Compound  Case  Theory  Remark  Reactive adsorption energy from the gas (negative if exothermic) [eV]
HfCp2Me2 adsorbed on Mo(110), with half a layer of O in threefold hollows (2×1)  coverage 0.89 per nm², reacted: split into HfC11H13 (on O) and CH3 (on Mo), 1 Hf-C bond opened  vdW-DF2  not checked against measurements; other products may be lower  -1.41
Si(nPr)Cl3 adsorbed on amorphous Al2O3 with 7.2 OH per nm²  coverage 0.90 per nm², reacted: split into SiC3H7Cl2 (on O) and Cl (unbound), 1 Si-Cl bond opened  rev-vdW-DF2//r2SCAN+rVV10  not checked against measurements; one small patch, and a learned potential made the glass; the surface is metastable, as it has a lower form; other products may be lower  -1.31
AlHMe2 adsorbed on bare C54-TiSi2(001)  coverage 0.64 per nm², reacted: split into AlC2H6 (on Si and Ti) and H (on Si and Ti), 1 Al-H bond opened  r2SCAN+rVV10  not checked against measurements; the thin slab distorts; counts from the monomer, though the vapour can be largely dimers; the surface is metastable, as it has a lower form; other products may be lower  -2.34
SiH3(NiPr2) adsorbed on bare β-Ga2O3(010)  coverage 0.73 per nm², reacted: split into SiC6H16N (on Ga and O) and H (on Ga), 1 Si-H bond opened  r2SCAN+rVV10  not checked against measurements; the surface is metastable, as it has a lower form; other products may be lower  -3.62
CF2 over Ru(0001) partly covered by a (2×2) O adlayer of one-quarter monolayer in hcp threefold hollows  coverage 0.99 per nm², reacted: split into CF (on Ru) and F (on Ru), 1 C-F bond opened  vdW-DF2  not checked against measurements; other products may be lower  -2.78
MeSO3H adsorbed on bare TiN(100)  coverage 0.86 per nm², reacted: split into CH3SO2 (on Ti) and OH (on Ti), 1 S-O bond opened  r2SCAN+rVV10  this method missed its lab check; other products may be lower  -4.18
hexafluoroacetylacetone (enol) adsorbed on amorphous Si3N4 with 4.3 NH2 and 4.3 NH per nm²  coverage 0.86 per nm², reacted: split into C5HO2F6 (unbound) and H (on N), 1 O-H bond opened  HSE06-D3//r2SCAN+rVV10  not checked against measurements; one small patch, and a learned potential made the glass; the surface is metastable, as it has a lower form; other products may be lower  -1.42
NH2 adsorption on Ge(100)-2×1 with a single Cl on each atom of every dimer  coverage 0.78 per nm², reacted: its N on 2 Ge, inserted into a surface bond, and in the surface 1 Ge-Ge bond opened  r2SCAN+rVV10  not checked against measurements; electrons probably enter the slab's conduction band, so it's sensitive to the cell and method; other products may be lower  -1.98
HCOOH on α-cristobalite SiO2(101) with 2.4 trimethylsiloxy and 2.4 OH groups per nm²  coverage 0.61 per nm², reacted: C2H5O2 (with CH3 from the surface, on Si)  ωB97M-V//r2SCAN+rVV10  not checked against measurements; one of several forms of this termination; other products may be lower  -1.56
acetylacetone (enol) adsorbed on bare monoclinic HfO2(001)  coverage 0.95 per nm², reacted: split into C5H7O2 (on Hf) and H (on O), 1 O-H bond opened  rev-vdW-DF2//r2SCAN+rVV10  the surface is metastable, as it has a lower form; other products may be lower  -3.57
trisilylamine adsorbed on bare cubic TaN(100), distorted  coverage 0.65 per nm², reacted: split into SiH2 (on N and Ta), 3 × H (on Ta) and Si2NH4 (on N and Ta), 3 Si-H and 1 Si-N bonds opened  rev-vdW-DF2  the same calculation in r2SCAN+rVV10 missed its lab check; the thin slab distorts; the surface is metastable, as it has a lower form; other products may be lower  -3.31
H2Se adsorbed on bare W(110)  coverage 0.88 per nm², reacted: split into Se (on W) and 2 × H (on W), 2 Se-H bonds opened  vdW-DF2  the same calculation in r2SCAN+rVV10 missed its lab check; other products may be lower  -4.00
HCl adsorbed on fluorinated hexagonal La2O3(0001), with 15.0 F per nm²  coverage 0.83 per nm², reacted: split into Cl (on La) and H (on F), 1 Cl-H bond opened  r2SCAN+rVV10  not checked against measurements; one of several forms of this termination; the surface is metastable, as it has a lower form; other products may be lower  -0.58
AlMe2(OiPr) adsorbed on bare Si(100), with buckled dimers (p(2×2))  coverage 0.85 per nm², reacted: split into AlC4H10O (on Si) and CH3 (on Si), 1 Al-C bond opened  ωB97M-V//r2SCAN+rVV10  the same calculation in r2SCAN+rVV10 missed its lab check; counts from the monomer, though the vapour can be largely dimers; other products may be lower  -3.72
GaCl3 adsorption complex on OH-covered amorphous InGaZnO4, with 6.9 OH groups/nm²  coverage 0.86 per nm², reacted: split into GaCl2 (on O) and Cl (on Zn), 1 Ga-Cl bond opened  rev-vdW-DF2//r2SCAN+rVV10  not checked against measurements; one small patch, and a learned potential made the glass; counts from the monomer, though the vapour can be largely dimers; the surface is metastable, as it has a lower form; other products may be lower  -2.14
PH3 adsorbed on bare Ir(111)  coverage 0.98 per nm², reacted: split into PH2 (on Ir) and H (on Ir), 1 P-H bond opened  RPBE  the same calculation in r2SCAN+rVV10 missed its lab check; other products may be lower  -1.77
Hf(OEt)4 adsorbed on Si0.5Ge0.5(100)-(2×1), with one H on each dimer atom  coverage 0.41 per nm², reacted: its Hf on 1 Ge, 1 of its O on 1 Si, inserted into a surface bond, and in the surface 1 Ge-Si bond opened  RPBE-D3//r2SCAN+rVV10  not checked against measurements; one random arrangement of the alloy; counts from the monomer, though the vapour can be largely dimers; other products may be lower  -0.60
SiH2Cl2/α-MoO3(010) (clean surface)  coverage 0.77 per nm², reacted: split into SiHCl2 (on O) and H (on O), 1 Si-H bond opened  HSE06-D3//r2SCAN+rVV10  not checked against measurements; electrons probably enter the slab's conduction band, so it's sensitive to the cell and method; other products may be lower  -1.86
SiMe3(NEt2) adsorbed on hydroxylated anatase TiO2(001), with 4.7 terminal OH per nm²  coverage 0.78 per nm², reacted: SiC7H20N (with H from the surface, unbound)  ωB97M-V//r2SCAN+rVV10  not checked against measurements; the real surface's reconstruction is left out; other products may be lower  -1.27
GaCl3 adsorbed on bare NiAl(110)  coverage 1.08 per nm², reacted: split into GaCl2 (on Al and Ni) and Cl (on Al and Ni), 1 Ga-Cl bond opened  r2SCAN+rVV10  this method missed its lab check; counts from the monomer, though the vapour can be largely dimers; other products may be lower  -2.20
SiI4 on the bare rhodium (111) surface  coverage 1.01 per nm², reacted: split into SiI (on Rh) and 3 × I (on Rh), 3 I-Si bonds opened  rev-vdW-DF2  the same calculation in r2SCAN+rVV10 missed its lab check  -6.94
ZrCl4 adsorbed on hydroxylated bixbyite Y2O3(111) with 3.1 × 10¹⁴ bridging OH per cm²  coverage 0.52 per nm², reacted: split into ZrCl3 (on O and Y) and Cl (on Y), 1 Zr-Cl bond opened  ωB97M-V//r2SCAN+rVV10  not checked against measurements; other products may be lower  -5.60
Hf(NMe2)4 adsorbed on GaN(0001), with OH on three in four of the top Ga atoms and H2O on the rest  coverage 0.95 per nm², reacted: split into HfC6H19N3 (with H from the surface, on O) and C2H7N (with H from the surface, unbound), 1 Hf-N bond opened  HSE06-D3//r2SCAN+rVV10  not checked against measurements; the slab has an unscreened polarization field; the surface is metastable, as it has a lower form; other products may be lower  -3.33
HCl(ads) on surface-fluorinated wurtzite-structure ZnO(10-10) with 11.9 F per 100 Å²  coverage 0.75 per nm², reacted: split into Cl (on Zn) and H (on O), 1 Cl-H bond opened  rev-vdW-DF2//r2SCAN+rVV10  not checked against measurements; the surface is metastable, as it has a lower form; other products may be lower  -1.32
SiCl4 adsorbed on hydroxylated monoclinic ZrO2(-111), with 2.3 terminal OH, 2.3 bridging OH and 2.3 H2O per nm²  coverage 0.75 per nm², reacted: split into SiCl3 (on O) and Cl (on Zr), 1 Si-Cl bond opened  r2SCAN+rVV10  not checked against measurements; other products may be lower  -2.37
HCl adsorbed on a bare ZrN(100) slab  coverage 0.73 per nm², reacted: split into Cl (on Zr) and H (on Zr), 1 Cl-H bond opened  rev-vdW-DF2  the same calculation in r2SCAN+rVV10 missed its lab check; the program warned about an electronic state  -2.37
trimethyl(pyrrolidino)silane adsorbed on bare monoclinic WO3(001)  coverage 0.92 per nm², reacted: its Si on 1 O, rearranged, and in the adsorbate 1 Si-C bond opened and 1 C-N bond formed  RPBE-D3//r2SCAN+rVV10  not checked against measurements; electrons probably enter the slab's conduction band, so it's sensitive to the cell and method; other products may be lower  -2.03
F2 on the bare cobalt (0001) surface  coverage 1.19 per nm², reacted: split into 2 × F (on Co), 1 F-F bond opened  r2SCAN+rVV10  this method missed its lab check  -7.40
HBr adsorbed on fluorinated bixbyite In2O3(111) with 3.4 bridging F per nm²  coverage 0.56 per nm², reacted: split into Br (on In) and H (on O), 1 Br-H bond opened  HSE06-D3//r2SCAN+rVV10  not checked against measurements; other products may be lower  -2.07